Relaxed structures from a DFT study of interstitial H at the As core of the perfect 60° dislocation in GaAs (F-43m)

They can include metastable forms and reference structures, such as a clean host or a free molecule. Learned potentials proposed many of the starting structures, and made any amorphous part.

The defect in the dipole's cell (As288Ga288H, charge +3), relaxed in r2SCAN:
577
Lattice="18.9511 -19.7375 -0.8986 22.6495 19.7375 0.508 0 0 16.0337" pbc="T T T"
As 24.824 -0.434 -0.225
As 11.225 -0.822 -0.075
As 23.016 -3.706 0.009
Ga 18.346 -2.873 -0.008
Ga 25.327 -2.871 0.015
Ga 23.186 -6.17 0.139
As 16.105 -3.752 0.078
As 20.641 -16.856 0.21
Ga 23.018 -16.017 0.206
As 23.187 -13.553 0.236
As 25.607 -10.271 0.231
Ga 20.931 -9.45 0.221
As 20.876 -6.988 0.16
As 27.96 -6.92 0.207
Ga 16.272 -6.198 0.219
As 30.338 -3.438 0.19
Ga 16.118 -16.038 0.265
As 16.277 -13.584 0.328
Ga 25.551 -12.759 0.253
Ga 18.58 -12.74 0.264
As 18.626 -10.282 0.266
Ga 27.954 -9.438 0.273
Ga 30.302 -5.994 0.274
Ga 14.073 -9.489 0.384
As 14.015 -7.065 0.385
Ga 11.647 -3.197 0.39
As 11.787 -10.293 0.513
Ga 32.876 -2.744 0.495
Ga 9.465 -6.396 0.618
As 7.152 -7.062 0.724
As 9.434 -4.008 0.744
As 40.427 -0.434 0.664
As 33.503 -0.323 0.741
Ga 35.91 0.439 0.693
As 36.458 2.864 0.839
Ga 5.171 -2.856 0.877
Ga 1.194 0.445 1.046
Ga 32.141 3.965 1.009
Ga 34.445 7.038 0.961
As 5.704 -0.429 1.07
Ga 8.103 0.367 1.115
As 8.816 2.76 1.143
As 32.132 6.352 1.066
As 29.905 3.106 1.151
Ga 27.563 7.069 1.245
Ga 29.811 10.268 1.164
H 10.935 -0.277 1.309
Ga 11.359 3.485 1.301
As 11.313 6.019 1.26
Ga 13.657 6.932 1.335
As 13.658 9.448 1.279
As 27.519 9.49 1.259
Ga 25.331 13.59 1.339
Ga 25.452 3.739 1.42
As 18.409 6.157 1.413
As 25.313 6.184 1.358
Ga 20.716 6.984 1.408
As 20.67 9.446 1.378
Ga 16.004 10.273 1.352
Ga 22.974 10.282 1.352
As 23.028 12.741 1.38
As 16.065 12.76 1.356
Ga 18.424 13.557 1.396
As 25.505 16.046 1.42
As 16.261 2.846 1.474
As 23.214 2.858 1.512
Ga 18.569 3.693 1.5
As 18.623 16.022 1.459
Ga 20.994 16.864 1.464
As 14.434 -0.522 1.575
Ga 16.685 0.402 1.664
Ga 23.626 0.419 1.737
As 21.365 -0.438 1.752
As 28.274 -0.362 1.777
As 19.52 -3.711 2.019
Ga 21.802 -2.879 1.983
As 26.606 -3.657 2.063
Ga 14.94 -2.93 2.055
Ga 28.953 -2.774 2.123
Ga 30.27 0.897 2.07
Ga 19.531 -16.02 2.22
Ga 22.039 -12.729 2.241
As 22.094 -10.264 2.228
Ga 24.426 -9.45 2.225
As 17.424 -7.01 2.225
As 24.391 -6.974 2.16
Ga 19.705 -6.169 2.155
Ga 26.72 -6.137 2.187
As 17.197 -16.884 2.259
As 19.71 -13.561 2.263
Ga 15.182 -12.734 2.344
As 29.118 -10.313 2.297
Ga 17.487 -9.46 2.275
As 31.477 -6.887 2.309
As 15.203 -10.298 2.375
Ga 12.874 -6.279 2.408
As 12.759 -3.857 2.409
Ga 10.641 -9.528 2.538
Ga 33.855 -6.124 2.455
As 34.016 -3.639 2.506
As 10.614 -7.127 2.597
Ga 36.449 -2.865 2.568
As 36.97 -0.432 2.688
Ga 39.349 0.418 2.675
Ga 6.071 -6.214 2.753
Ga 8.451 -3.1 2.803
Ga 32.572 0.723 2.788
As 6.154 -3.78 2.857
Ga 35.461 3.786 2.859
As 35.541 6.208 2.947
As 2.272 -0.41 3.044
As 33.172 3.08 2.984
As 9.032 -0.732 3.108
Ga 4.646 0.448 3.081
As 5.199 2.872 3.108
Ga 7.643 3.635 3.146
Ga 30.998 7.111 3.092
As 30.965 9.512 3.148
Ga 28.767 3.901 3.172
As 7.757 6.121 3.164
As 28.719 6.308 3.232
Ga 10.135 6.901 3.245
As 12.675 2.723 3.332
As 24.112 9.456 3.349
Ga 12.489 10.322 3.262
Ga 26.393 10.303 3.279
As 26.424 12.74 3.328
As 26.602 2.91 3.432
Ga 14.999 3.652 3.436
As 14.882 6.131 3.362
As 21.884 6.16 3.418
Ga 17.211 6.972 3.404
Ga 24.164 7.005 3.365
As 17.181 9.447 3.365
Ga 19.51 10.265 3.382
As 19.573 12.732 3.398
Ga 21.9 13.566 3.392
Ga 24.432 16.893 3.438
Ga 13.16 0.264 3.478
As 19.77 2.86 3.53
Ga 22.048 3.704 3.501
As 22.1 16.026 3.46
As 17.894 -0.439 3.718
Ga 20.163 0.414 3.714
Ga 27.048 0.493 3.73
As 24.824 -0.433 3.783
As 23.016 -3.705 4.018
Ga 18.34 -2.874 3.999
Ga 25.327 -2.871 4.023
Ga 23.186 -6.17 4.148
As 16.097 -3.745 4.086
As 20.641 -16.857 4.218
Ga 23.019 -16.018 4.216
As 23.188 -13.553 4.245
As 25.607 -10.27 4.24
Ga 20.931 -9.45 4.23
As 20.876 -6.987 4.168
As 27.959 -6.919 4.216
Ga 16.271 -6.192 4.226
As 30.338 -3.438 4.199
Ga 16.118 -16.038 4.273
As 16.277 -13.584 4.336
Ga 25.551 -12.758 4.263
Ga 18.58 -12.74 4.273
As 18.626 -10.282 4.275
Ga 27.954 -9.436 4.282
Ga 30.302 -5.993 4.282
Ga 14.072 -9.487 4.392
As 14.015 -7.062 4.396
Ga 11.635 -3.012 4.424
As 11.135 -0.638 4.392
As 11.787 -10.292 4.522
Ga 32.876 -2.744 4.503
Ga 9.473 -6.375 4.628
As 7.161 -7.052 4.734
As 40.429 -0.435 4.671
As 33.503 -0.322 4.749
Ga 35.91 0.439 4.701
As 9.469 -3.991 4.759
As 36.458 2.864 4.847
Ga 5.168 -2.854 4.887
Ga 32.141 3.965 5.017
Ga 34.445 7.04 4.97
As 5.709 -0.436 5.081
Ga 1.197 0.444 5.054
Ga 8.125 0.353 5.089
As 8.821 2.755 5.15
As 32.132 6.353 5.074
As 29.905 3.106 5.16
Ga 29.815 10.277 5.173
Ga 11.356 3.469 5.292
As 11.315 6.012 5.267
Ga 13.653 6.931 5.342
Ga 27.565 7.073 5.253
As 13.658 9.448 5.287
As 27.522 9.494 5.268
Ga 25.33 13.589 5.348
Ga 25.453 3.741 5.429
As 18.407 6.156 5.422
As 25.315 6.186 5.367
Ga 20.714 6.984 5.416
As 20.67 9.446 5.387
Ga 16.003 10.273 5.36
Ga 22.973 10.281 5.36
As 23.028 12.74 5.388
As 16.065 12.76 5.364
Ga 18.423 13.557 5.404
As 25.504 16.043 5.429
As 16.257 2.843 5.48
As 23.214 2.859 5.521
Ga 18.563 3.692 5.508
As 18.623 16.022 5.467
Ga 20.994 16.864 5.472
As 14.45 -0.529 5.571
Ga 16.685 0.4 5.679
Ga 23.624 0.42 5.744
As 21.362 -0.437 5.759
As 28.275 -0.361 5.785
As 19.518 -3.71 6.026
Ga 21.799 -2.878 5.991
As 26.606 -3.657 6.072
Ga 14.932 -2.923 6.073
Ga 28.953 -2.774 6.131
Ga 30.271 0.897 6.079
Ga 19.531 -16.02 6.228
Ga 22.039 -12.729 6.249
As 22.095 -10.264 6.237
Ga 24.426 -9.45 6.233
As 17.422 -7.008 6.232
As 24.391 -6.974 6.169
Ga 19.703 -6.168 6.163
Ga 26.719 -6.137 6.195
As 17.198 -16.885 6.266
As 19.71 -13.561 6.272
As 29.118 -10.315 6.305
Ga 17.487 -9.458 6.282
As 31.477 -6.887 6.318
Ga 15.182 -12.733 6.352
As 15.203 -10.297 6.382
Ga 12.871 -6.268 6.413
As 12.749 -3.852 6.398
Ga 10.641 -9.525 6.547
Ga 33.854 -6.124 6.463
As 34.016 -3.64 6.515
As 10.614 -7.125 6.606
Ga 36.449 -2.865 6.576
As 36.971 -0.433 6.695
Ga 39.349 0.418 6.683
Ga 6.072 -6.209 6.761
Ga 8.456 -3.09 6.802
Ga 32.572 0.723 6.797
As 6.158 -3.777 6.865
Ga 35.461 3.787 6.868
As 33.172 3.08 6.992
As 35.541 6.209 6.955
As 9.048 -0.725 7.101
As 2.272 -0.412 7.054
Ga 4.647 0.442 7.085
As 5.2 2.868 7.116
Ga 7.646 3.63 7.149
Ga 30.999 7.112 7.1
Ga 28.767 3.902 7.18
As 7.758 6.118 7.172
As 28.719 6.309 7.241
Ga 10.137 6.898 7.249
As 30.966 9.514 7.156
As 12.669 2.715 7.328
Ga 12.488 10.321 7.27
Ga 26.394 10.304 7.287
As 26.425 12.741 7.336
As 26.602 2.911 7.44
Ga 14.991 3.646 7.44
As 14.88 6.128 7.368
As 21.883 6.16 7.426
Ga 17.208 6.97 7.411
Ga 24.163 7.006 7.374
As 17.18 9.446 7.373
As 24.112 9.456 7.358
Ga 19.509 10.264 7.39
As 19.572 12.731 7.407
Ga 21.899 13.565 7.401
Ga 24.431 16.892 7.446
Ga 13.146 0.252 7.453
As 19.769 2.86 7.537
Ga 22.047 3.704 7.509
As 22.099 16.026 7.468
As 17.898 -0.439 7.729
Ga 20.164 0.414 7.725
Ga 27.048 0.494 7.738
As 24.824 -0.433 7.79
As 23.015 -3.705 8.026
Ga 18.339 -2.874 8.008
Ga 25.326 -2.87 8.031
As 16.097 -3.747 8.096
As 20.641 -16.857 8.226
Ga 23.019 -16.019 8.221
As 25.608 -10.271 8.248
Ga 20.931 -9.449 8.238
As 20.876 -6.987 8.176
As 27.96 -6.92 8.224
Ga 16.271 -6.191 8.235
Ga 23.185 -6.17 8.156
As 30.339 -3.438 8.207
Ga 16.119 -16.039 8.28
As 16.278 -13.585 8.343
As 23.188 -13.554 8.253
Ga 25.552 -12.76 8.269
Ga 18.58 -12.739 8.281
As 18.626 -10.281 8.283
Ga 27.955 -9.437 8.29
Ga 30.302 -5.994 8.291
Ga 14.072 -9.486 8.398
As 14.015 -7.061 8.398
Ga 11.643 -3.016 8.419
As 11.136 -0.643 8.399
As 11.787 -10.292 8.529
Ga 32.877 -2.744 8.511
Ga 9.473 -6.371 8.634
As 7.161 -7.052 8.741
As 40.427 -0.435 8.68
Ga 35.911 0.439 8.71
As 9.471 -3.988 8.761
As 33.504 -0.323 8.757
Ga 5.167 -2.854 8.891
As 36.458 2.864 8.855
Ga 32.141 3.965 9.026
Ga 34.445 7.04 8.978
As 5.71 -0.438 9.089
Ga 8.13 0.342 9.079
Ga 1.194 0.444 9.061
As 32.132 6.353 9.082
As 8.819 2.749 9.156
As 29.905 3.106 9.168
Ga 29.815 10.277 9.181
Ga 11.352 3.463 9.287
As 11.314 6.008 9.273
Ga 13.652 6.928 9.348
Ga 27.565 7.073 9.261
As 13.658 9.447 9.295
As 27.522 9.494 9.276
Ga 25.453 3.741 9.437
As 18.406 6.154 9.429
As 25.315 6.186 9.375
Ga 20.713 6.983 9.424
As 20.669 9.445 9.395
Ga 16.002 10.272 9.368
Ga 22.973 10.281 9.368
As 23.027 12.739 9.397
As 16.064 12.759 9.372
Ga 18.423 13.556 9.413
Ga 25.33 13.589 9.355
As 25.503 16.043 9.436
As 16.254 2.84 9.486
As 23.214 2.859 9.529
Ga 18.56 3.69 9.515
As 18.622 16.022 9.475
Ga 20.993 16.864 9.48
As 14.444 -0.534 9.572
Ga 16.678 0.395 9.685
As 21.366 -0.437 9.768
As 28.274 -0.361 9.793
Ga 23.627 0.42 9.753
As 19.518 -3.711 10.035
Ga 21.8 -2.879 10
As 26.605 -3.657 10.08
Ga 14.932 -2.92 10.081
Ga 28.953 -2.774 10.139
Ga 30.27 0.897 10.086
Ga 19.531 -16.02 10.236
As 22.094 -10.264 10.245
Ga 24.426 -9.45 10.241
As 17.422 -7.007 10.241
As 24.39 -6.974 10.177
Ga 19.704 -6.168 10.171
Ga 26.719 -6.137 10.203
As 17.197 -16.884 10.275
As 19.71 -13.561 10.28
Ga 22.039 -12.729 10.256
As 29.119 -10.317 10.314
Ga 17.487 -9.457 10.291
As 31.477 -6.888 10.326
Ga 15.183 -12.736 10.359
As 15.205 -10.301 10.386
Ga 12.873 -6.276 10.417
As 12.752 -3.862 10.397
Ga 33.854 -6.125 10.471
As 34.016 -3.64 10.523
Ga 10.64 -9.527 10.555
As 10.614 -7.127 10.612
Ga 36.449 -2.865 10.585
As 36.971 -0.433 10.704
Ga 39.349 0.418 10.692
Ga 6.071 -6.211 10.767
Ga 8.454 -3.095 10.801
Ga 32.572 0.723 10.805
As 6.155 -3.779 10.87
Ga 35.461 3.786 10.876
As 33.172 3.079 11
As 35.541 6.208 10.963
As 9.046 -0.729 11.106
As 2.268 -0.412 11.061
Ga 4.641 0.443 11.085
As 5.199 2.868 11.123
Ga 30.998 7.111 11.108
Ga 7.645 3.629 11.15
Ga 28.767 3.901 11.188
As 7.758 6.117 11.18
As 28.719 6.308 11.249
As 30.965 9.512 11.164
As 12.668 2.715 11.331
Ga 10.137 6.895 11.254
Ga 12.488 10.32 11.278
Ga 26.393 10.303 11.295
As 26.424 12.74 11.344
Ga 13.14 0.255 11.448
As 26.602 2.91 11.448
Ga 14.993 3.645 11.446
As 14.88 6.127 11.375
As 21.883 6.16 11.434
Ga 17.209 6.969 11.419
Ga 24.163 7.005 11.382
As 17.18 9.445 11.381
As 24.112 9.456 11.366
Ga 19.508 10.264 11.398
As 19.571 12.731 11.415
Ga 21.898 13.565 11.409
As 19.769 2.859 11.544
Ga 22.046 3.704 11.517
As 22.097 16.025 11.476
Ga 24.428 16.892 11.452
As 17.904 -0.441 11.73
Ga 20.168 0.414 11.732
Ga 27.048 0.493 11.747
As 24.824 -0.433 11.8
As 23.016 -3.705 12.034
Ga 18.34 -2.875 12.016
Ga 25.327 -2.871 12.04
As 16.095 -3.744 12.106
As 20.641 -16.857 12.234
Ga 23.018 -16.018 12.228
Ga 20.931 -9.45 12.246
As 20.876 -6.987 12.185
As 27.96 -6.92 12.232
Ga 16.271 -6.19 12.245
Ga 23.186 -6.17 12.165
As 30.338 -3.438 12.215
Ga 16.118 -16.038 12.29
As 23.188 -13.553 12.261
Ga 25.552 -12.76 12.277
Ga 18.58 -12.739 12.289
As 18.626 -10.282 12.291
As 25.607 -10.271 12.256
Ga 27.954 -9.438 12.297
Ga 30.302 -5.994 12.299
As 16.277 -13.583 12.353
Ga 14.075 -9.497 12.404
As 14.02 -7.075 12.398
Ga 11.645 -3.031 12.41
As 11.137 -0.658 12.396
As 11.787 -10.294 12.537
Ga 32.876 -2.744 12.52
Ga 9.472 -6.38 12.641
As 7.159 -7.055 12.748
As 40.427 -0.434 12.689
Ga 35.91 0.439 12.718
As 9.471 -3.994 12.76
As 33.503 -0.323 12.766
Ga 5.161 -2.857 12.894
As 36.458 2.864 12.864
Ga 32.141 3.964 13.034
Ga 34.445 7.038 12.986
As 5.698 -0.438 13.094
Ga 8.111 0.348 13.063
Ga 1.194 0.445 13.07
As 32.132 6.351 13.09
As 8.814 2.748 13.164
As 29.905 3.105 13.176
Ga 29.814 10.274 13.189
Ga 11.346 3.46 13.284
As 11.315 6.005 13.282
Ga 27.564 7.072 13.27
As 13.658 9.446 13.303
As 27.521 9.492 13.284
Ga 25.453 3.74 13.446
As 18.407 6.155 13.437
As 25.314 6.186 13.383
Ga 13.653 6.928 13.354
Ga 20.714 6.983 13.432
As 20.669 9.445 13.403
Ga 16.003 10.272 13.376
Ga 22.973 10.28 13.376
As 23.026 12.739 13.404
As 16.064 12.759 13.381
Ga 18.423 13.556 13.421
Ga 25.328 13.588 13.362
As 25.499 16.042 13.443
As 16.257 2.839 13.493
As 23.214 2.859 13.537
Ga 18.563 3.691 13.523
As 18.622 16.022 13.484
Ga 20.994 16.864 13.489
As 14.452 -0.532 13.576
Ga 16.692 0.392 13.686
As 21.364 -0.437 13.778
As 28.274 -0.362 13.802
Ga 23.626 0.419 13.762
As 19.52 -3.711 14.043
Ga 21.801 -2.879 14.008
As 26.606 -3.658 14.088
Ga 14.939 -2.922 14.099
Ga 28.953 -2.775 14.148
Ga 30.271 0.896 14.095
Ga 19.531 -16.02 14.245
Ga 24.425 -9.45 14.249
As 17.423 -7.01 14.249
As 24.391 -6.974 14.185
Ga 19.704 -6.169 14.181
Ga 26.72 -6.138 14.212
As 17.197 -16.884 14.284
As 19.709 -13.561 14.288
Ga 22.039 -12.729 14.265
As 22.094 -10.264 14.253
As 29.119 -10.317 14.322
Ga 17.487 -9.46 14.299
As 31.477 -6.888 14.334
Ga 15.183 -12.734 14.369
As 15.203 -10.298 14.4
Ga 12.88 -6.307 14.416
As 12.764 -3.896 14.38
Ga 33.854 -6.125 14.48
As 34.016 -3.64 14.532
Ga 10.638 -9.532 14.563
As 10.612 -7.133 14.619
Ga 36.449 -2.865 14.593
As 36.97 -0.433 14.713
Ga 39.348 0.418 14.7
Ga 6.067 -6.221 14.774
Ga 8.439 -3.13 14.798
Ga 32.572 0.723 14.813
As 6.14 -3.786 14.877
Ga 35.461 3.786 14.885
As 33.172 3.08 15.009
As 35.541 6.208 14.972
As 8.929 -0.73 15.13
As 2.27 -0.411 15.071
Ga 4.641 0.45 15.094
As 5.197 2.872 15.131
Ga 30.997 7.109 15.116
Ga 7.642 3.629 15.16
Ga 28.766 3.9 15.197
As 7.757 6.117 15.188
As 30.963 9.509 15.172
As 28.718 6.307 15.257
Ga 10.135 6.895 15.261
Ga 12.488 10.32 15.286
Ga 26.391 10.3 15.303
As 12.672 2.764 15.359
As 14.884 6.138 15.385
As 21.883 6.159 15.442
Ga 17.215 6.974 15.428
Ga 24.163 7.004 15.39
As 17.182 9.448 15.39
As 24.111 9.455 15.374
Ga 19.51 10.266 15.407
As 19.573 12.732 15.424
As 26.42 12.737 15.352
Ga 21.9 13.566 15.417
Ga 13.312 0.379 15.492
As 26.601 2.91 15.457
Ga 15.019 3.664 15.46
Ga 22.047 3.703 15.525
As 22.099 16.026 15.485
Ga 24.431 16.892 15.463
As 19.77 2.86 15.553
As 17.899 -0.44 15.743
Ga 20.166 0.414 15.743
Ga 27.048 0.493 15.755
